## Ga<sub>3</sub>BN<sub>4</sub> (P-43m)
HSE06 hybrid DFT results
formation enthalpy: -0.52 eV per atom